Computed values

Crystal & Method & Remark & Thermochemical onset at 0 K [eV] \\
\hline
the gas-phase dissociative electron attachment e⁻ + CFClBrI → CClBrI + F⁻ & PBE0-D3(BJ)//ωB97X-D3(BJ) & not checked against measurements & 1.01 \\
gas-phase dissociative electron attachment e⁻ + Hf(CH2Ph)Cl3 → HfCl3⁻ + CH2Ph & ωB97M-V//ωB97X-D3(BJ) & not checked against measurements & 1.71 \\
the gas-phase ion-pair formation e⁻ + Co(CO)(NO)(N2) → Co(NO)(N2)⁻ + CO⁺ + e⁻ & PBE0-D3(BJ)//ωB97X-D3(BJ) & not checked against measurements & 14.16 \\
dissociative ionization of gas-phase InH$_3$(AsH$_3$) by electron impact to give InH$_2$(AsH$_3$)⁺ + H + 2e⁻ & B2GP-PLYP-D3(BJ)//ωB97X-D3(BJ) & not checked against measurements & 8.83 \\
dissociative electron capture by gaseous BClBr to give BBr + Cl⁻ & CCSD(T)//ωB97X-D3(BJ) & not checked against measurements & -0.13 \\
gas-phase dissociative ionization e⁻ + SnH3(NHtBu) → SnH3 + NHtBu⁺ (rearranged) + 2 e⁻ & r2SCAN-D4//ωB97X-D3(BJ) & not checked against measurements & 7.65 \\
the gas-phase dissociative ionization e⁻ + BH2(NHMe) → BH(NHMe)⁺ + H + 2 e⁻ & r2SCAN-D4//ωB97X-D3(BJ) & not checked against measurements & 11.12 \\
BH$_2$⁻ + PH$_3$ channel of dissociative attachment to BH$_2$(PH$_3$) in the gas phase & r2SCAN-D4//ωB97X-D3(BJ) & not checked against measurements; a ground state's spin is unsure & 1.22 \\
dissociative ionization of gas-phase RuBr(CO)$_3$ by electron impact to give Ru(CO)$_3$⁺ + Br + 2e⁻ & ωB97M-V//ωB97X-D3(BJ) & not checked against measurements & 10.27 \\
the gas-phase dissociative electron attachment e⁻ + BMe2(OH) → BMe(OH) + CH3⁻ & r2SCAN-D4//ωB97X-D3(BJ) & not checked against measurements & 4.20 \\
gas-phase ion-pair dissociation e⁻ + GeH$_3$(SiH$_3$) → GeH$_2$(SiH$_3$)⁺ + H⁻ + e⁻ & r2SCAN-D4//ωB97X-D3(BJ) & not checked against measurements & 10.33 \\
gas-phase ion-pair formation e⁻ + LaCl2(OMe) → LaCl2⁺ + OCH3⁻ + e⁻ & r2SCAN-D4//ωB97X-D3(BJ) & not checked against measurements & 9.28 \\